[LAK] LaYScTl₉ [P3m1, No. 156] (remark: doubtful: it includes the strain energy of another functional's geometry): mixing energy relative to La₂ScTl₉ and Y₂ScTl₉ in the P-3m1 structure = -0.338 meV per atom